[DFT (PBEsol)] SiGe4C (P3m1): Debye temperature derived from elastic moduli = 415.2 K
[DFT (PBEsol)] rubidium carbodiimide (C2/m): Debye temperature derived from elastic moduli = 212.9 K
[DFT (PBEsol)] BeAg2GeS4 (I-42m): Debye temperature derived from elastic moduli = 300.5 K
[DFT (PBEsol)] PbGeSiN4 (Imma): Debye temperature derived from elastic moduli = 600.3 K
[DFT-LDA] RbNa2H3 (Immm): Debye temperature derived from elastic moduli = 332.0 K
[HISS] HfIn2Tl (I-4m2): Debye temperature derived from elastic moduli = 236.3 K
[DFT (PBEsol)] PdAs2 (C2/c): Debye temperature derived from elastic moduli = 300.1 K
[SOGGA11] SbRuO3 (R3c): Debye temperature derived from elastic moduli = 417.1 K
[HSE06 hybrid DFT] ZrTaRu2 (P4/mmm): Debye temperature derived from elastic moduli = 364.9 K
[DFT (PBEsol)] W2IrRu (I4/mmm): Debye temperature derived from elastic moduli = 409.4 K
[HSE06 hybrid DFT] RbTlSn2Cl6 (R3): Debye temperature derived from elastic moduli = 80.62 K
[r2SCAN meta-GGA] La2Zn3InAl4 (Amm2): Debye temperature derived from elastic moduli = 328.1 K
[DFT (PBEsol)] Mg2TaIn (P4/mmm): Debye temperature derived from elastic moduli = 340.2 K
[DFT (PBEsol)] SrCoO6Br (P312): Debye temperature derived from elastic moduli = 486.9 K
[PET-OMAD-S (machine-learned potential)] Zr3NiN (Cmcm): Debye temperature derived from elastic moduli = 394.0 K
[r2SCAN meta-GGA] SrAg6F8 (R-3) (remark: doubtful: it relaxed to a cell whose proportions differ from the given one's by over 8%): Debye temperature derived from elastic moduli = 139.1 K
[PET-OMAD-S (machine-learned potential)] thortveitite-type lutetium pyrosilicate: Debye temperature derived from elastic moduli = 445.5 K
[DFT (PBEsol)] MgHfZrAg (P4mm): Debye temperature derived from elastic moduli = 269.9 K
[DFT (PBEsol)] Cs2K2CdP2 (R-3m): Debye temperature derived from elastic moduli = 144.6 K
[DFT (PBEsol)] Ag5InF8 (C2/m): Debye temperature derived from elastic moduli = 139.5 K
[DFT (PBEsol)] LiMg2GaS4 (I-42m): Debye temperature derived from elastic moduli = 335.8 K
[DFT (PBEsol)] ordered PdS0.5Se0.5 (P-4m2): Debye temperature derived from elastic moduli = 190.9 K
[HSE06 hybrid DFT] scandium(III) selenide (R-3c): Debye temperature derived from elastic moduli = 310.2 K
[DFT-LDA] Y2SiS (P4/mmm): Debye temperature derived from elastic moduli = 415.1 K